Simulation summary

Within HSE06, a (110)-oriented slab of Ga1 Ni1 Sc2 (roughly 9 angstroms thick, using the ordered phase's crystallographic axes, outermost nickel atoms replaced by palladium) is found to have a calculated band gap of 0.00 eV.
The (001) surface of Hf2TiNi2 [Immm] (8.4 Å film) was studied in HSE06, where its calculated band gap equals 0.00 eV.
Within HSE06, the As1 Bi1 Ru1(0 1 0) surface [P2₁/c] (thickness t = 6.4 Å) is found to have a calculated band gap of 0.00 eV.
Within HSE06, the Ni3 Pd1(11-20) surface [R-3m] (thickness t = 5.1 Å) is found to have a calculated band gap of 0.00 eV.
Within HSE06, the Co4 Fe1 Ir1(1 1 0) surface [Pmmm] (thickness t = 4.1 Å) (remark: not the ground state) is found to have a calculated band gap of 0.00 eV.
Al5 Ni2 Ta1 Ti2 [P4/mbm] was studied in PBEsol, where its calculated band gap equals 0.00 eV.
Within HSE06, the Rh3 Sn1(1 1 1) surface [Pm-3m] (thickness t = 4.5 Å) is found to have a calculated band gap of 0.00 eV.
The (100) surface of MgGa2GeN4 [I-42m] (9.2 Å film) was studied in PBEsol+D3 (remark: doubtful: the gap is so narrow that the bands may be crossed or inverted), where its calculated band gap equals 0.12 eV.
Within HSEsol, the Ca3 Ga3 Ni2(0 1 0) surface [C2/m] (thickness t = 10.2 Å) is found to have a calculated band gap of 0.00 eV.
Hf1 N1 Sn1 Zn1 [Cmcm] was studied in HSE06, where its calculated band gap equals 0.00 eV.
the Mo4 W5(1 1 0) surface [I4/mmm] (thickness t = 13.3 Å) was studied in HSEsol, where its calculated band gap equals 0.00 eV.
the Ru1 V11(0 0 1) surface [Immm] (thickness t = 18.7 Å) was studied in HSE06, where its calculated band gap equals 0.00 eV.
the Al1 Ba1 Zn2(11-20) surface [R3m] (thickness t = 8.7 Å) was studied in sX-LDA, where its calculated band gap equals 0.00 eV.
Ir1 Ru1 S4 [P2₁/c] was studied in HSE06, where its calculated band gap equals 0.00 eV.
the Ca1 Fe2 Si2(1 0 1) surface [I4/mmm] (thickness t = 7.2 Å) was studied in HSE06, where its calculated band gap equals 0.00 eV.
C3 Hf2 V1 [I4/mmm] was studied in HSE12s+SOC, where its calculated band gap equals 0.00 eV.
the Al1 Pd2 Sc4(0001) surface [R-3m] (thickness t = 14.7 Å) was studied in MS-B86bl, where its calculated band gap equals 0.00 eV.
Mg2Y3 [P4/mmm] was studied in BEEF-vdW, where its calculated band gap equals 0.00 eV.
Within WC, the Ta1 Ti1 W2(0 1 0) surface [Imm2] (thickness t = 9.0 Å) is found to have a calculated band gap of 0.00 eV.
the Na2 O6 Te1 Ti1(11-20) surface [R-3] (thickness t = 5.4 Å) was studied in N12, where its calculated band gap equals 2.37 eV.
Cu1 Ti1 Zr2 [P4/mmm] was studied in HSE06, where its calculated band gap equals 0.00 eV.
Within HSE06, Sb2 Sr2 Zn1 [Ibam] is found to have a calculated band gap of 0.44 eV.
the C2 Nb1 V2(11-20) surface [R-3m] (thickness t = 9.0 Å) was studied in HSE03, where its calculated band gap equals 0.00 eV.
Al4 As1 Ga2 P5 [P1] was studied in WC, where its calculated band gap equals 1.58 eV.